(100)-oriented Zn₇AlSn₈As₁₆ surface in I-4
functional: r²SCAN
surface energy: 0.61 J/m2

(114)-oriented ScPt₂In₇ surface in I4/mmm
functional: r²SCAN
surface energy: 0.92 J/m2

(11-20)-oriented A7 Sb surface
functional: r²SCAN+D4
surface energy: 0.55 J/m2

(110)-oriented rock-salt PbSe surface
functional: r²SCAN+rVV10
surface energy: 0.48 J/m2

(10-13)-oriented DyMg₂Cu₉ surface in P6₃/mmc
functional: r²SCAN
surface energy: 1.53 J/m2

(013)-oriented Mg₄NiPb surface in Immm, no spin
functional: r²SCAN
surface energy: 0.65 J/m2

(131)-oriented Na₂Hf₃Te₆ surface in C2/m
functional: r²SCAN+rVV10
surface energy: 0.47 J/m2

(110)-oriented HgIBr surface in Cmc2₁
functional: r²SCAN+rVV10
surface energy: 0.15 J/m2

(0001)-oriented TaNi surface in R-3m
functional: r²SCAN
surface energy: 2.44 J/m2

HfCuGeAs in P4/nmm, (102) surface
functional: r²SCAN
surface energy: 1.23 J/m2

(311)-oriented ZrAl₂ surface in Fd-3m
functional: r²SCAN
surface energy: 1.79 J/m2

(10-1)-oriented Zn₁₅TcO₁₆ surface in Cm
functional: r²SCAN
surface energy: 1.23 J/m2

C15 CaIr2 in Fd-3m, (331) surface
functional: r²SCAN
surface energy: 1.86 J/m2

(110)-oriented Ga surface in Cmce
functional: r²SCAN
surface energy: 0.73 J/m2
experiment: Ga (Cmce): mean surface energy = 0.77 J/m² (293 K)

(10-14)-oriented Nb₄Re surface in R-3m
functional: r²SCAN
surface energy: 2.92 J/m2

Sm2Sn2O7 in Fd-3m, (331) surface
functional: r²SCAN
remark: may be polar
surface energy: 1.58 J/m2